Calculated properties

YAgSb2 (No. 129) by r²SCAN → density 7.43 g/cm³, energy above competing phases -5 meV/atom, cohesive energy 3.72 eV/atom, states at Fermi level 0.27 per eV per atom
lithium manganese arsenate (No. 62) by r2SCAN+U → density 4.10 g/cm³, energy above competing phases -5 meV/atom
Ru2Ir (No. 63) by r²SCAN → density 15.91 g/cm³, energy above competing phases -1 meV/atom, cohesive energy 6.63 eV/atom, states at Fermi level 0.78 per eV per atom
Pt5ZnAs (No. 123) by r²SCAN → density 16.90 g/cm³, energy above competing phases -6 meV/atom, cohesive energy 5.01 eV/atom, states at Fermi level 0.45 per eV per atom
Dy2(CN2)NBr (No. 65) by r2SCAN+rVV10 → density 6.88 g/cm³
SrCd3O4 (No. 65) by r²SCAN → density 7.28 g/cm³, energy above competing phases 22 meV/atom, cohesive energy 3.71 eV/atom
Li11TiBi5 (No. 8) by r²SCAN → density 5.25 g/cm³, energy above competing phases 22 meV/atom, cohesive energy 2.52 eV/atom
TaTe4I (No. 2) by r2SCAN+rVV10 → density 6.93 g/cm³, energy above competing phases -8 meV/atom, cohesive energy 3.62 eV/atom
Zr3BeO (No. 63) by r²SCAN → density 6.24 g/cm³, energy above competing phases 8 meV/atom, cohesive energy 6.01 eV/atom, states at Fermi level 0.77 per eV per atom
TiV5C6 (No. 12) by r²SCAN → density 5.71 g/cm³, energy above competing phases 60 meV/atom, cohesive energy 6.75 eV/atom, states at Fermi level 0.51 per eV per atom
C14 Laves phase TiFe2 by r²SCAN → density 6.64 g/cm³, energy above competing phases 7 meV/atom, cohesive energy 4.88 eV/atom, states at Fermi level 0.51 per eV per atom
Cu2GaSn (No. 225) by r²SCAN → density 8.11 g/cm³, energy above competing phases 331 meV/atom, cohesive energy 3.23 eV/atom, states at Fermi level 0.43 per eV per atom